Calculated properties

According to r²SCAN+rVV10, a ScNi2(111)/CdBr2(0001) [4H polytype] stack, coincidence cell 2 (remark: this method failed a lab check: work of separation) has a work of separation (WoS) of 0.623 J m⁻².
According to r²SCAN+rVV10, an Ir(111)/Ta(111) stack has a work of separation (WoS) of 5.45 J m⁻², a shortest interatomic distance across the interface of 2.48 Å and a Φ(Ir) − Φ(Ta) of 1.69 eV.
According to r²SCAN+rVV10, a NaI(100)/BaSiO3(001) stack has a work of separation (WoS) of 0.508 J m⁻², a shortest interatomic distance across the interface of 2.30 Å and an interfacial dipole energy of 1.47 eV.
According to r²SCAN+rVV10, an In(101)/CaZrO3(010) stack (remark: this method failed a lab check: work of separation) has a work of separation (WoS) of 0.726 J m⁻².